{"formula": "Hf2ZrTiO8", "sg": "P-42m", "xc": "DFT-PBE", "remark": "doubtful: the cell and its end members may not have kept one structure", "ΔH_mix relative to HfZrO4 (Pban) and HfTiO4 (Pban) [meV/atom]": -7.542}